First-principles data

According to DFT (r2SCAN), amorphous 25.8Al2O3·44SiO2·30.2BaO (remark: a learned potential made the glass) has an ε(0) of 8.27.